HSE06 run on wurtzite ZnO in P63mc, H on O's site finished: distance from the H atom to its nearest neighbour, Zn (charge +1) = 2.01 Å, displacement of the H atom from the lattice site (charge +1) = 0.02 Å